Simulation summary

Q: What does PBE give for ZnCdSe2 [P3m1] (+1.2% biaxial strain in the (0001) plane)?
A: The hole eff. mass (directional harmonic avg.) is 0.212 mₑ, the E(ε) − E(0) is 1.931 meV atom⁻¹ and the average in-plane stress (tensile positive) is 1.042 GPa.

Q: What does PBE give for Al1 Bi2 Fe1 O6 [R3, No. 146] (under biaxial strain of +1.5% in the (0001) plane, other dimensions fixed) (remark: doubtful)?
A: The hole eff. mass (directional harmonic avg.) is 6.293 mₑ.

Q: What does r2SCAN+rVV10 give for ordered Sn0.25Si0.75O2 [Immm, No. 71]?
A: The hole eff. mass (directional harmonic avg.) is 1.339 mₑ.

Q: What does mBJ give for ordered Ga0.25Al0.75N [P3m1, No. 156]?
A: The hole eff. mass (directional harmonic avg.) is 0.801 mₑ.

Task: estimate the r2SCAN+SOC result for Ba2HfPbO6 [P4/mmm] (-2.4% uniaxial strain along [001]) (remark: doubtful).
Answer: hole eff. mass (directional harmonic avg.) 0.572 mₑ

Task: estimate the BLYP result for Mg6 S1 Se5 [R3, No. 146].
Answer: hole eff. mass (directional harmonic avg.) 0.652 mₑ

Q: What does LDA give for B-V2O5 [C2/c]?
A: The hole eff. mass (directional harmonic avg.) is 1.898 mₑ.

Task: estimate the r2SCAN result for delafossite-type copper tantalum nitride (under biaxial strain of +1.6% in the (10-10) plane, other dimensions fixed).
Answer: hole eff. mass (directional harmonic avg.) 0.358 mₑ, E(ε) − E(0) 10.51 meV atom⁻¹ and average in-plane stress (tensile positive) 8.520 GPa